Simulation summary

The Mössbauer signal from 193Ir nuclei in GaPtIrMg (No. 216) was studied in r2SCAN, where its Ir Mössbauer isomer shift with respect to iridium metal equals -0.91 mm/s and its Ir quadrupole splitting equals 0.00 mm/s.
Zn₆CuRh₂ (No. 12) was studied in r2SCAN, where its Rh 4d PDOS at E_F (states/eV/Rh atom) equals 0.53, its Cu 3d PDOS at E_F (states/eV/Cu atom) equals 0.12 and its Zn 3d PDOS at E_F (states/eV/Zn atom) equals 0.009.
Within r2SCAN, InPd₂La₂ (No. 65) is found to have a real permittivity ε′ at 633 nm of -1.1 and an ε_2 at 633 nm of 14.
C₁₇H₁₀BrNO₄ (No. 4) was studied in r2SCAN+rVV10, where its electron effective mass equals 19.00 m₀.